{"formula": "indium gallium zinc oxide", "sg": "P2/m, No. 10", "case": "H interstitial defect neighboring a Zn antisite on the Ga site (H(i)–Zn(Ga)), Ga and Zn ordered in rows, charge 0, atom: Zn with 5 O at 1.94 to 2.17 Å, part of the defect", "xc": "HSE06 ΔSCF on r²SCAN geometries", "remark": "such values missed their lab check, which had only other elements", "binding-energy shift of the Zn 2p photoemission peak from its position in the defect-free material [eV]": 0.08}